According to TASK on r2SCAN geometries, Al-substituted 4H-SiC (P63mc, dopant concentration 3.8×10²⁰ cm⁻³, 0.781% of C positions) (ordered neutral k-site dopants, 4 Si neighbors, undoped-host lattice (r2SCAN), site sym. 3m, w/o SOC) (remark: not checked against measurements; another form is close in energy, and other methods may prefer it) has a band velocity relative to the undoped band's, corrected for the dopant array's band folding, valence band, at the level one hole per dopant would reach of 0.98, a spectral weight kept by the valence band after unfolding, at the nominal E_F for one hole per dopant of 85 %, an Al character of the VB at the one-hole-per-dopant Fermi level of 0.1 % and a pre-doping valence-band weight on the substituted host atom at the energy reached by one hole per dopant of 0.6 %.

At the r²SCAN level, palladium in an interstitial position (Pd_i) in cubic La2O3 (remark: the spin is unsure; a lower state may be missing; the guest may have taken a host atom's site) shows an unpaired-electron count n_unp at a net charge of -2 of 0.0.

At the rev-vdW-DF2 level, the reaction CH3C(O)CHC(CH2)O* → CH3CCHC(CH2)O* + O* on Al-terminated Ni2Al3(10-11) (remark: not checked against measurements) shows a ΔE_rxn (species adsorbed separately) of -0.78 eV.

At the r2SCAN-D4/SMD//B3LYP-D4 level, the aqueous cleavage of the Zr-N bond of ZrF3-NHZr(OH)3 (a cluster model of the oxidised surface of a nitride of Zr) by HF2⁻ (3 further explicit waters, etchant at 1 mol/L, a path on which the metal first binds the new group) (remark: this method missed its lab check; the change with temperature is unreliable; the metal has fewer neighbors than in many solids, so may react far more easily than its film; the metal may hold too few waters; ωB97M-V's barriers on metals are below measured ones; forms with a further bridge, which can be much lower, were left out) shows a decadic logarithm of the Eyring–Polanyi rate per bond in s⁻¹ at 80 °C with etchant at 1 mol dm⁻³ of 4.3.

According to PBEsol, polar orthorhombic (Pca21) ZrO2 with Sc on 12.5% of the cation sites and compensating vacancies on 3.12% of the O sites ((111) film at 0% biaxial strain, one quasi-random Zr28Sc4O62 cell, single domain, axis 1 the long one and 3 along the polarization as counted from fluorite) (remark: not checked against measurements) has an e31 of 1.24 C/m², an e32 of -1.42 C/m², an e15 of 0.07 C/m² and an e24 of 0.90 C/m².

At the ωB97M-V/SMD//B3LYP-D4 level, transition state 2 for Si-N bond breaking by H2O in the silicon nitride model cluster Si(NH2)2(OH)-NHSiH3 in water (4 further explicit waters, in pure water, associative path; at this point: 2 H transfers) shows a Wiberg bond index (WBI) for the Si-N bond to the departing group of 0.75, a partial charge on the central Si from IAO population analysis of 1.75 e and an IAO-derived partial atomic charge on the N being displaced of -1.19 e.

According to r²SCAN, Se-doped monoclinic Hf0.5Zr0.5O2 (P21/c) with Se on 1.56% of anion sites (unstressed, disorder represented by a single Hf16Zr16O63Se quasirandom cell) (remark: not checked against measurements) has an energy relative to the polar orthorhombic Pca2_1 phase of -58.5 meV per formula unit.

At the r2SCAN+rVV10 level, S on O's site near the interface of amorphous SiO2 on monolayer MoS2 (7.0 Å into the amorphous SiO2 from interface 2, at a site bonded to 2 Si, Fermi level at the VBM of monolayer MoS2, against orthorhombic S8 and O2 molecules) (remark: one site in one model; not checked against measurements) shows a formation energy, charge state 0 of 3.42 eV.

According to r²SCAN, a Zn atom (bonded to 4 O; 3.99 Å from the defect) at an O vacancy holding one H (charge -1; as H on metal; the missing O was bonded to 4 Zn; nearest metals Zn at 1.6 Å, Zn at 1.8 Å, Zn at 2.1 Å, Zn at 2.3 Å and Zn at 3.1 Å) in a-GaZnO (Ga:Zn = 1:5) (remark: such values missed their lab check; a learned potential made the glass; it may ionize in a larger cell; metals trap two of the electrons, and in HSE06 such forms are almost never as stable as charge +1) has a ⁶⁷Zn NMR quadrupolar coupling parameter C_Q of -20.8 MHz and an electric-field-gradient (EFG) asymmetry η of 0.28.

According to ωB97M-V//ωB97X-D3(BJ), gaseous Re(NH2NH)F5 (remark: spin-contaminated) has a 2S+1 (ground state) of 2.

At the r²SCAN level, P on Si's site next to P on Si's site in Si2N2O in Cmc21 (charge 0) (remark: such values missed their lab check) shows a N 1s E_B(defective) − E_B(pristine) in the initial-state picture for an atom 3.9 Å from the defect centre of 0.56 eV and a N 1s E_B(defective) − E_B(pristine) in the initial-state picture for an atom 4.1 Å from the defect centre of -0.30 eV.

At the r2SCAN+rVV10 level, an O atom (in C2H6AlO; bonded to C and Al; accepting an H bond from O) of the adsorbed product of the step O-AlMe2* + H2O2 → O-AlMe(OMe)* + H2O (earlier: AlMe3 monomer binds at O-H and loses Me as CH4) on hydroxylated α-Al2O3(0001), with 15.3 bridging OH per nm² (coverage 0.73 per nm²) (remark: the product may have lower forms) shows an internuclear distance of the oxygen-carbon bond of 1.41 Å, an internuclear distance of the oxygen-aluminum bond of 1.76 Å, a H-to-acceptor distance in the hydrogen bond received from oxygen of 1.60 Å and a height above the topmost non-hydrogen atom of the adsorbate-free surface of 2.3 Å.

At the r2SCAN molecular dynamics level, one impact of a neutral 25 eV Xe atom on clean monoclinic HfO2(-111) surface (0° off-normal, 0 K slab, initial line of flight 0.80 Å from O (z = 1.2 Å) and 1.59 Å from Hf (z = 1.2 Å), depth z positive into the slab from the outermost host atom) (remark: one trajectory, not a mean) shows a nearest-neighbor distance of the projectile at t = 60.2 fs of 2.10 Å, a nearest-neighbor distance of the projectile at t = 80.1 fs of 2.47 Å, a nearest-neighbor distance of the projectile at t = 163.8 fs of 2.66 Å, a nearest-neighbor distance of the projectile at t = 220.8 fs of 2.88 Å, a nearest-neighbor distance of the projectile at t = 247.8 fs of 3.34 Å and a nearest-neighbor distance of the projectile at t = 301.6 fs of 3.87 Å.

At the ωB97M-V/SMD//B3LYP-D4 level, the aqueous cleavage of the Si-O bond of SiF-O at a bridgehead of the cage Si(OSiH2O)3SiH (a cluster model of SiO2) by HF with H3O⁺ (microsolvated by 3 additional H2O, c(preassociated etchant) = 1 mol/L, associative path) (remark: this method missed its lab check) shows a gas-phase electronic contribution to the activation free energy at 25 °C of 25.9 kJ/mol, a solvation part of ΔG_act (continuum model, T = 25 °C) of -37.9 kJ/mol, a vibrational zero-point term in the activation Gibbs energy at T = 25 °C of 18.0 kJ/mol, a thermal enthalpy contribution to ΔG‡ at 25 °C of -1.8 kJ/mol and a −TΔS‡ at 25 °C of 61.9 kJ/mol.

At the DD-r2SCAN level, a substitutional nickel impurity at the indium site (Ni_In) in InP (N↑ − N↓ equivalent to 3 μB at q = 0 and 2 μB at q = -1) (remark: such barriers missed their lab check, and real ones can be far lower) shows an electron capture barrier from Marcus theory (initial charge state 0) of 1.30 eV and a Marcus-theory energy barrier to hole capture, initial charge -1 of 0.05 eV.

At the r²SCAN level, diffusion of P along a Σ9 (114)[1-10] symmetrical tilt grain boundary in body-centred cubic Mo (remark: this method missed its lab check) shows an E_m^[1-10] (P interstitial/interstitialcy) of 1.34 eV and an E_m^[22-1] (P interstitial/interstitialcy) of 3.19 eV.